Computed values

* Ti(CH3C(CH3)O) adsorbed on Si-terminated C54-TiSi2(111): rev-vdW-DF2 shortest bond from adsorbate Ti to surface Si 2.48 Å, shortest bond from adsorbate Ti to surface Ti 2.70 Å, shortest bond from adsorbate C to surface Si 2.37 Å, Ti-C bond length within the adsorbate 2.35 Å, C-C bond length within the adsorbate 1.52 Å, Ti-O bond length within the adsorbate 1.84 Å